Calculated properties

Ta2V3C4 (C2/m, no. 12) / DFT (r2SCAN) / free-carrier plasma frequency: 3.84 eV / rms Fermi velocity ⟨v_F²⟩^(1/2): 3.85 ×10⁵ m/s / ρ_0λ product: 13.8 ×10⁻¹⁶ Ω m² / lowest plasma frequency ω_p: 3.34 eV / ħω_p (max): 4.25 eV / product of bulk resistivity and mean free path (ρ_0λ) along the optimal axis: 11.8 ×10⁻¹⁶ Ω m²
Sr3Pd2Ge3 (Cmcm, no. 63) / DFT (r2SCAN) / free-carrier plasma frequency: 3.31 eV / rms Fermi velocity ⟨v_F²⟩^(1/2): 3.82 ×10⁵ m/s / ρ_0λ product: 19.0 ×10⁻¹⁶ Ω m² / lowest plasma frequency ω_p: 2.33 eV / ħω_p (max): 4.32 eV / product of bulk resistivity and mean free path (ρ_0λ) along the optimal axis: 11.7 ×10⁻¹⁶ Ω m²